Computed values

- Ca2Hg2CTe in P-6: PBEsol (remark: doubtful: it includes the strain energy of another functional's geometry) energy of formation 0.00 eV/atom
- orthorhombic PtZnGe2 in Pnnm: PBE (remark: doubtful: it includes the strain energy of another functional's geometry) energy of formation -0.18 eV/atom
- Na2ZnTe2 in P21/c: MS2 (remark: doubtful: it includes the strain energy of another functional's geometry) energy of formation -0.73 eV/atom
- orthorhombic TaWRu2 in Pmmm: PW91 (remark: doubtful: it includes the strain energy of another functional's geometry) energy of formation -0.04 eV/atom
- orthorhombic LaNiZnSi in Cmmm: r²SCAN energy of formation -0.60 eV/atom
- hexagonal Ga3B3N4P2 in P-6m2: rev-vdW-DF2 energy of formation 0.71 eV/atom
- tetragonal CaIrSi3 in I4mm: SevenNet-0 (machine-learned potential) energy of formation -0.65 eV/atom
- tetragonal Pb2HfTiO6 in P4mm: PBEsol energy of formation -2.54 eV/atom